Calculated properties

AgAu3Al2 (Amm2) / WC / DOS within ~0.4 eV of EF 0.229 states/eV per atom
Ti6PtGe2 (P-62m, No. 189), Pt_Ti (q = 0) (6-fold site), 27 atoms per supercell / HSE12s / DOS within ~0.4 eV of EF 0.694 states/eV per atom
YAuIn (P31m, No. 157), Au_Y (q = 0), 27 atoms per supercell / r2SCAN / DOS within ~0.4 eV of EF 0.434 states/eV per atom
MgCdZr6 (Cmmm) / WC / DOS within ~0.4 eV of EF 1.016 states/eV per atom
MnRuNiAl (F-43m, No. 216) / r2SCAN / DOS within ~0.4 eV of EF 0.521 states/eV per atom / DOS spin polarization near EF 74.89 % / largest local magnetic moment (spin contribution) 3.485 μB
C14 Laves phase HfMn2 / MS1 / DOS within ~0.4 eV of EF 0.853 states/eV per atom / DOS spin polarization near EF -2.83 % / largest local magnetic moment (spin contribution) 2.639 μB
Sc2Pd9Te (P4/mmm) / rVV10 / DOS within ~0.4 eV of EF 0.716 states/eV per atom
Y2AgSn (P4/mmm, No. 123) / HSE06 / DOS within ~0.4 eV of EF 0.621 states/eV per atom / polycrystalline shear modulus in the Voigt-Reuss-Hill approximation 30.35 GPa / VRH Young's modulus 79.07 GPa / elastic constant C11 106.4 GPa / elastic constant C12 37.06 GPa / elastic constant C13 56.18 GPa